compound  symmetry  case  method  lowest zone-centre optic mode frequency (negative when imaginary) [cm^-1]
Ga3AlPN3  Pm, #6  +1.6% strain along [100], no Poisson relaxation  DFT-r2SCAN  101.5
VFeCoGa  F-43m, #216  +1.6% biaxial strain parallel to (001)  N12  198.4
Ta3Nb3As3Sb2P  C2, #5  at a pressure of 4 GPa  PET-MAD-S 1.6 (machine-learned potential)  84.64
LiMgLaPd2  I-4m2, #119  +1.6% strain along [100], no Poisson relaxation  DFT-PBEsol  78.42